Simulation summary

Ni3Na2 (C2/m) | SOGGA | volume per atom: 16.5 A^3/atom
CoTiCrSi (F-43m) | PBEsol | volume per atom: 11.7 A^3/atom